Calculations on single NO on free-standing 1L 1H-MoS2 (one molecule) with one Mo and all six of its S neighbours missing with r2SCAN+rVV10 (remark: r2SCAN+rVV10 missed its lab check on the few such cases measured; the empty opening is metastable; one such state, which may not be the lowest) yield a reaction energy for dissociative chemisorption from the gas phase of -8.12 eV.